Computed values

Ni2Cu3 [Immm]
functional: r2SCAN meta-GGA
lattice constant a: 2.500 Å
lattice constant b: 3.512 Å
lattice constant c: 12.54 Å
density: 9.289 g/cm³
mean distance to the nearest neighbour: 2.465 Å

lanthanum ruthenium lead silicide LaRuPbSi [No. 11], ε_[010] = -1%, uniaxial
functional: DFT (PBEsol)
calculated band gap: 0.00 eV